First-principles data

CdZn2S3 [I-4m2], +3% biaxial strain in the (001) plane, other dimensions held by evGW0@r2SCAN -> calculated smallest direct gap 2.849 eV
Zn4Se2STe [I-42m] by Stillinger-Weber (force field) -> shear modulus (Hill average) 33.49 GPa, Young's modulus (Hill average) 87.61 GPa, elastic constant C11 109.3 GPa, elastic constant C12 55.90 GPa, elastic constant C13 60.23 GPa, elastic constant C33 113.6 GPa
Mo$_2$W [Fd$\bar{3}$m], on the lattice of WCr2 by GGA-PBEsol -> lowest optical phonon at the zone centre (negative if imaginary) 136.1 cm⁻¹
Ba2AlNbO6 [Fm-3m], -2.4% uniaxial strain along [111] by GGA-PBEsol -> static dielectric constant 24.6
HgSeTe$_2$Zn$_2$ [Imm2], +1% uniaxial strain along [010], other dimensions held by HSE -> calculated smallest direct gap 1.002 eV, energy relative to the unstrained cell 0.741 meV/atom, uniaxial stress, positive in tension 0.810 GPa
CsCl-type CoTi, +3% biaxial strain in the (110) plane by MEAM (force field) -> energy relative to the unstrained cell 23.43 meV/atom, mean in-plane stress, positive in tension 9.353 GPa
AgF$_2$H [P6$_3$/mmc], +4.5% shear strain between [1-100] and [0001] by r2SCAN+D3(BJ) -> energy relative to the unstrained cell 0.099 meV/atom, shear stress 0.056 GPa
AgAlY [P$\bar{6}$m2] by r²SCAN -> formation energy -0.46 eV per atom
Bi$_2$ClIS$_2$ [Pm] by AFQMC -> cohesive energy 2.910 eV/atom
Mg3PCl3 [Pm] by BEEF-vdW -> volume 28.0 Å³ per atom
As$_2$BaLi$_4$ [R$\bar{3}$m] by PET-OMAD-S (machine-learned potential) -> bulk modulus 35 GPa
KMg$_4$Sb$_3$ [P4/mmm] by r²SCAN -> hole mass (harmonic mean over directions) 0.488 m_e